Computed values

| formula | symmetry | case | functional | result |
|---|---|---|---|---|
| MoYBa2O6 | I4/mmm, #139 | - | r2SCAN+U | formation energy -3.09 eV/atom |
| Ba2SnP4 | I-42d | - | r2SCAN meta-GGA | volume 29.3 Å³ per atom |
| NiCoGe | P6_3/mmc, #194 | spin polarization neglected | r2SCAN meta-GGA | calculated density 9.31 g/cm3; cohesive energy 4.46 eV/atom; density of states at the Fermi level 0.908 per eV per atom |
| RbAl(SeO4)2 | C2/m | - | r2SCAN meta-GGA | formation energy -1.42 eV/atom |